Formula & Space group & System & Functional & Remark & Result \\
\hline
CaCdS₄Zn₂ & Amm2 & +1.5% uniaxial strain along [100], other dimensions held & DFT-HSE06 & - & theoretical smallest valence-to-conduction band gap at the same k-point 2.739 eV \\
GeSr₂ & Fm-3m & -1.5% uniaxial strain along [111] & DFT (LDA) & - & strain energy 1.090 meV per atom; uniaxial normal stress (compression negative) -0.572 GPa \\
ordered Mg₀.₇₅Cd₀.₂₅O & C2/m & - & MACE-MPA-0 (machine-learned potential) & without LO-TO splitting & maximum zone-center phonon frequency (no LO-TO splitting) 528 cm⁻¹ \\
Sr4Mg2Sb3As & Cm & - & DFT-r2SCAN & - & mh* (harmonic average over directions) 0.775 m0; highest Γ-point phonon frequency of the simulation cell 259.3 cm⁻¹; E_mix (ref. Sr₂MgSb₂ and Sr₂MgAs₂, both Cmc21) 4.616 meV per atom \\
delta1-MoN & - & +0.75% shear strain between [1-100] and [11-20] & DFT-r2SCAN & - & min. optical phonon freq. at Γ (imag. as negative) 497.3 cm⁻¹ \\
TiHf2S4Se2 & P-3m1 & - & rVV10 & - & cell volume per atom 22.7 Å³ per atom \\
Mg₃N₂Sb₂Sr₃ & Fmmm & - & DFT-PBEsol & - & E_form -0.79 eV/atom \\
Bi₂Cs₂O₅ & P1 & -2.25% uniaxial strain along [100], other dimensions held & DFT-r2SCAN & - & zero-frequency electronic refractive index (directional average) 1.916 \\